Crystal	System	Method	Remark	Quadrupole coupling eQVzz/h of ¹¹B [MHz]	Net spin on the atom (in its Voronoi cell) [electrons]
c-boron nitride	O–H defect pair (O_N–Hᵢ), charge +1, spin 1/2, about C3v symmetry, nucleus: B with 4 N at 1.54 to 1.57 Å, 3.32 Å from the atom with the most spin, mean of 3 alike	r2SCAN on HSE06 geometries	this charge is never the stable one	-0.32	0.017